Simulation summary

Task: estimate the r²SCAN+rVV10 result for a neighbouring Nb_Mo + C_S defect pair in a free-standing 2H-MoS2 monolayer (remark: such values missed their lab check).
Answer: E(+/0) - E_VBM -0.12 eV, E_CBM - E(+/0) 1.89 eV, Fermi-level position of the +1/0 charge-state transition, with the vacuum level as zero -6.28 eV, E(0/-) - E_VBM 0.70 eV, E_CBM - E(0/-) 1.07 eV and Fermi-level position of the 0/-1 charge-state transition, with the vacuum level as zero -5.46 eV

Q: What does DD-RSH-CAM give for Re on Be's site in wurtzite BeO (space group P63mc) (remark: spin-orbit coupling matters here, and is left out; less sure for a partly filled d or f shell; an unsure finite-size correction; the carriers may be the host's own; a charge may not be stable; the host's gap may be too wide)?
A: The E(5+/4+) - E_VBM is 0.60 eV and the E_CBM - E(5+/4+) is 11.07 eV.

Task: estimate the r²SCAN+rVV10 with HSE06 band edges + a hydrogenic model with r²SCAN's band mass result for Sr on Sb's site in BiSbTe3 (space group P2/m) (an ordered alloy) (remark: an unsure finite-size correction; spin-orbit coupling matters here, and is left out; this method missed its lab check).
Answer: E(0/-) - E_VBM 0.00 eV and E_CBM - E(0/-) 0.60 eV

Q: What does HISS give for an As monovacancy adjacent to an O dopant on an As site in zinc blende GaAs (space group F-43m) (net spin 0 μB at charge 0 and 1 μB at charge -1) (remark: one charge is never the lowest (negative U); the same atoms are lower as another defect; this method missed its lab check)?
A: The E(0/-) - E_VBM is 1.45 eV and the E_CBM - E(0/-) is 0.27 eV.

Task: estimate the dielectric-dependent range-separated hybrid r²SCAN result for Pt adatom on freestanding monolayer 1T-ZrS2 (remark: one charge is never the lowest in HSE06 (negative U); such values missed their lab check).
Answer: E(+/0) - E_VBM 0.75 eV, E_CBM - E(+/0) 2.11 eV and Fermi-level position of the +1/0 charge-state transition, with the vacuum level as zero -6.76 eV

Task: estimate the G0W0@r²SCAN + r²SCAN relaxation energies result for Pb on Zn's site in MgZnO2 (space group Pmc21) (an ordered alloy) (remark: spin-orbit coupling matters here, and is left out; an unsure finite-size correction; the host's gap may be too narrow; not converged with the cell's size; not checked against measurements).
Answer: E(2+/+) - E_VBM 1.69 eV

Task: estimate the DD-r²SCAN result for the K interstitial adjacent to a C dopant on a Si site in quartz (SiO2) (space group P3221) (in its lowest form at each charge) (remark: not checked against measurements).
Answer: E(+/0) - E_VBM 7.01 eV

Task: estimate the DD-r²SCAN result for a substitutional Pt impurity in C (space group Fd-3m) (net spin 3 μB at charge -1 and 2 μB at charge -2).
Answer: E(-/2-) - E_VBM 5.45 eV and E_CBM - E(-/2-) 0.13 eV